Simulation summary

Task: estimate the DFT (PBEsol) result for orthorhombic KMn₂Cl₇ [Cmmm, no. 65] (remark: not the ground state; without LO-TO splitting).
Answer: highest zone-center phonon 376 cm-1